Computed values

1. O vacancy plus 2 F near the a-SiO2/a-InGaZnO4 heterointerface, model 2, 0.5 Å from interface 1 on the amorphous InGaZnO4 side: r2SCAN (remark: one site in one model; includes a wider rearrangement of the stack; a lower structure may be missing; not checked against measurements) binding energy (positive if bound) relative to 2 free F atoms (Fermi level at the VBM of amorphous InGaZnO4) 7.28 eV, binding energy (positive if bound) relative to 2 free F atoms (Fermi level at mid-gap of amorphous InGaZnO4) 8.79 eV, binding energy (positive if bound) relative to 2 free F atoms (Fermi level at the CBM of amorphous InGaZnO4) 10.30 eV
2. O vacancy with 2 added F atoms near the amorphous HfO2/amorphous InGaZn4O7 interface, 6.7 Å from interface 1 on the amorphous InGaZn4O7 side: HSE06 (remark: one site in one model; a lower structure may be missing; a nearby site is lower; a lower state of another sort isn't counted; not checked against measurements) binding energy (positive if bound) relative to 2 free F atoms (Fermi level at the VBM of amorphous InGaZn4O7) 2.99 eV, binding energy (positive if bound) relative to 2 free F atoms (Fermi level at mid-gap of amorphous InGaZn4O7) 5.47 eV, binding energy (positive if bound) relative to 2 free F atoms (Fermi level at the CBM of amorphous InGaZn4O7) 7.94 eV